Calculated properties

- added Ag atom in a-SiN:H (H content 20 at.%), charge state +2, averaged over the lowest-energy site in each cell: r2SCAN (remark: this method missed its lab check; the glass is a bond-switching model; charge or spin leaves the guest in some cells; the guest binds to a flaw of the glass in some cells) d<sub>NN</sub> of Ag 2.12 Å